First-principles data

| crystal | symmetry | functional | remark | ΔEf [eV atom⁻¹] |
|---|---|---|---|---|
| Pt2RhZn4 | #139 | r2SCAN | - | -0.5 |
| AlNbO4 | P2/c | SCAN | doubtful: it includes the strain energy of another functional's geometry | -3.2 |
| AsAu3Se4 | #215 | HSE06 | - | 0.2 |
| BaNiO3 | #186 | r2SCAN | doubtful | -1.9 |
| As3BrZn2 | #15 | LDA | - | -0.4 |
| B2ReTi | #38 | HSE06 | - | -0.8 |
| GaIn6N2As5 | R3m | r²SCAN+SOC | doubtful: it includes the strain energy of another functional's geometry | -0.1 |
| GeNa2PbSe4 | #8 | r2SCAN | - | -0.8 |
| Nb3S8Se | #12 | LDA | doubtful: it includes the strain energy of another functional's geometry | -0.8 |
| Co5IrTa2 | #38 | r2SCAN | - | -0.2 |
| Cu4TiTe4 | I-42m | HSE06 | - | -0.4 |
| NaSrSb | F-43m | SCAN | - | -0.9 |